DFT results

Task: estimate the GGA-PBEsol result for InGa$_{2}$P$_{2}$Sb (Imm2) (-2.25% uniaxial strain along [010]).
Answer: average volume per atom 24.1 Å³ per atom